First-principles data

As2CuI2Ir in No. 14, P = 8 GPa by PBE+D3(BJ) -> density of states N(E) averaged over approximately E_F ± 0.4 eV 0.432 states/eV per atom
MoNb2Se8W in No. 44 by LDA -> density of states N(E) averaged over approximately E_F ± 0.4 eV 0.425 states/eV per atom